First-principles data

At the rev-vdW-DF2 level, atomic O on the Si-terminated tetragonal WSi2(112) surface (most favorable site of the most weakly adsorbed atom at a surface coverage of 4.8 O atoms per nm² (4 per supercell), the rest left on the surface) shows a vibrational frequency of O in the fixed host (lowest of three modes) of 207 cm⁻¹, a vibrational frequency of O in the fixed host (middle of three modes) of 534 cm⁻¹ and a vibrational frequency of O in the fixed host (highest of three modes) of 584 cm⁻¹.